* Mg₂La₃Ga₉ in C2/m: HSE06 near-Fermi-level density of states (DOS, window half-width ≈ 0.4 eV) 0.289 states/eV per atom
* Heusler TiCu₂Al, titanium-site gallium, x_Ga = 25%: LDA near-Fermi-level density of states (DOS, window half-width ≈ 0.4 eV) 0.417 states/eV per atom
* Zr₄GaSnN₂ in P-6m2, neutral antisite zirconium on the gallium sublattice, 32-atom host supercell: r2SCAN near-Fermi-level density of states (DOS, window half-width ≈ 0.4 eV) 0.445 states/eV per atom
* ordered ZrPdCuGa₀.₅Al₀.₅ in P-4m2, palladium-site indium, x_In = 25%: PBEsol near-Fermi-level density of states (DOS, window half-width ≈ 0.4 eV) 0.334 states/eV per atom
* PuH2 in Fm-3m, Zr substituting for Pu, 1 in 8: HSE06 (remark: not the ground state) near-Fermi-level density of states (DOS, window half-width ≈ 0.4 eV) 0.179 states/eV per atom, spin polarization near the Fermi level 37.61 %, total spin magnetic moment of the cell 36.74 μ_B, largest on-site spin moment 4.479 μ_B
* Ru₂CoNi₂Al₃ in R3m, neutral cobalt vacancy, 32-atom host supercell: HSE06 near-Fermi-level density of states (DOS, window half-width ≈ 0.4 eV) 0.264 states/eV per atom, spin polarization near the Fermi level -24.87 %, total spin magnetic moment of the cell 10.37 μ_B, largest on-site spin moment 2.422 μ_B
* W₂MoVS₈ in Imm2, sulfur-site arsenic (site 3 of 4), 1/16 substitution: HSE06+D3(BJ) (remark: doubtful: the cells may differ in a second way, such as a distortion that only some of them made, so their differences needn't come from the stated change) near-Fermi-level density of states (DOS, window half-width ≈ 0.4 eV) 0.250 states/eV per atom
* Hf₂Zr₂WC₅ in R3m, hafnium-site sodium (site 2 of 2), 1/6 substitution: HISS near-Fermi-level density of states (DOS, window half-width ≈ 0.4 eV) 0.258 states/eV per atom
* SrCuGa₆ in P4/mmm, neutral strontium vacancy, 32-atom host supercell: PBEsol near-Fermi-level density of states (DOS, window half-width ≈ 0.4 eV) 0.256 states/eV per atom
* Y₂Ir₃PdGa₄ in P-4m2, neutral antisite palladium on the iridium sublattice (4-fold site), 30-atom host supercell: mBEEF near-Fermi-level density of states (DOS, window half-width ≈ 0.4 eV) 0.546 states/eV per atom
* PdAuSnBi in P3m1: optB88-vdW near-Fermi-level density of states (DOS, window half-width ≈ 0.4 eV) 0.456 states/eV per atom
* Ni₂Au₃CuSn₆ in P-3m1: PBEsol near-Fermi-level density of states (DOS, window half-width ≈ 0.4 eV) 0.395 states/eV per atom
* La₂Pt₃Al₄Sn in P-4m2, neutral aluminum vacancy (site 3 of 3), 30-atom host supercell: r2SCAN+SOC near-Fermi-level density of states (DOS, window half-width ≈ 0.4 eV) 0.578 states/eV per atom
* LaY₃Pd₁₂ in P4/mmm, neutral palladium interstitial, 32-atom host supercell: mBEEF near-Fermi-level density of states (DOS, window half-width ≈ 0.4 eV) 0.453 states/eV per atom
* La₂Al₂Ge in Cmcm, neutral aluminum vacancy (next to 1 Al and 2 Ge), 30-atom host supercell: LDA near-Fermi-level density of states (DOS, window half-width ≈ 0.4 eV) 0.709 states/eV per atom
* Pt₂PdAl in P4/mbm, neutral antisite platinum on the palladium sublattice, 32-atom host supercell: PBEsol near-Fermi-level density of states (DOS, window half-width ≈ 0.4 eV) 0.643 states/eV per atom